Within r2SCAN meta-GGA, an O atom (bonded to 2 In and 1 Ga; 2.98 Å from the defect) at an O vacancy holding one H (charge +1; as H on metal; the missing O was bonded to 2 In and 2 Zn; nearest metals Zn at 1.8 Å, Zn at 2.0 Å, In at 2.3 Å, In at 2.6 Å and Ga at 3.4 Å) in amorphous In-Ga-Zn oxide (In:Ga:Zn = 2:1:1) (remark: such values missed their lab check; a learned potential made the glass) is found to have a nuclear quadrupole coupling constant C_Q of ¹⁷O of 4.79 MHz and a quadrupolar asymmetry parameter η$_{Q}$ of 0.57. Within r2SCAN+rVV10, the reaction Ru(acac)2(CO)2 → Ru(acac)2(CO)* + CO (Ru(acac)2(CO)2 = bis(acetylacetonato)dicarbonylruthenium) at a full inhibitor layer of (dimethylamino)trimethylsilane (bound by SiMe3(NMe2) + H* → SiC3H9* + C2H7N; 2.8 per nm²) on amorphous SiO2 with 4.1 OH per nm² (1.45 nm² cell) (remark: not checked against measurements; a higher saddle may lie on the way; from a constrained structure, not a true saddle; one patch of a glass that a learned potential made; the slab has a lower form) is found to have an E$_{TS}$ relative to the separated reactants of 2.37 eV, an activation barrier from the adsorbed state of 3.18 eV and an inhibitor-induced shift in transition-state energy (inhibited minus uninhibited surface, each at its best site) of 1.56 eV. Within PBE0-D3(BJ)//ωB97X-D3(BJ), the gas-phase ion-pair formation e⁻ + AlMe2(OCH2CF3) → AlMe(OCH2CF3)⁺ (rearranged) + CH3⁻ + e⁻ (remark: not checked against measurements) is found to have a thermochemical onset at 0 K of 9.65 eV. the gas-phase oxidative addition Ru(dmbd)(CO)2 + SiH2Cl2 → Ru(SiH2Cl)(dmbd)Cl(CO)2 (dmbd: 2,3-dimethylbutadiene) was studied in ωB97M-V//ωB97X-D3(BJ), where its Eckart tunneling correction factor for the highest transition state at 100 °C equals 1, its Eckart tunneling correction factor for the highest transition state at 200 °C equals 1, its Eckart tunneling correction factor for the highest transition state at 300 °C equals 1 and its Eckart tunneling correction factor for the highest transition state at 400 °C equals 1. CCN adsorbed on the Rh(211) surface was studied in r2SCAN+rVV10//rev-vdW-DF2 (remark: the same calculation in rev-vdW-DF2 missed its lab check; the slab's lower magnetic state isn't used), where its formation energy relative to CH$_{4}$(g), NH$_{3}$(g) and H$_{2}$(g) equals 3.50 eV. Within PBEsol (partly with r2SCAN force constants) + T-matrix and Boltzmann transport, a Ge$_\text{Zn}$ center in wurtzite ZnO (#186) (defect charge +2, conc. 1E20 cm-3, temp. 300 K, relaxation-time approx., w/o free-carrier scattering) (remark: the same calculation in r2SCAN missed its lab check on dopants that give free carriers; the defect's scattering is probably a little low) is found to have a vibrational frequency below which modes carry 50% of the phonon heat flux of 1.8 THz and a MFP at the 50% point of the phonon thermal conductivity accumulation function of 140 nm. Within scalar-relativistic r2SCAN, a neutral Ru atom interacting with a neutral Rh atom in vacuum (lowest electronic state found, unrestricted calculation) is found to have a net unpaired electron count at an internuclear distance of 1.5 Å of 1, a net unpaired electron count at an internuclear distance of 1.6 Å of 1, a net unpaired electron count at an internuclear distance of 1.8 Å of 3 and a net unpaired electron count at an internuclear distance of 2 Å of 5. Randomly placed Cu atoms on Al sites in RhAl (Pm-3m) (6.1 per 100 lattice sites, or 12% of the Al sites) was studied in GGA-PBEsol, where its ρ equals 8.55 g/cm3 and its ΔV/V$_{0}$ vs. the defect-free crystal with equal site count (uncertainty ≥ 0.5 percentage points) equals -0.5 %.